DFT results

Task: estimate the rev-vdW-DF2 result for Mo₂Si₄TaTi (space group No. 25).
Answer: density of states within about 0.4 eV of the Fermi level 0.504 states/eV per atom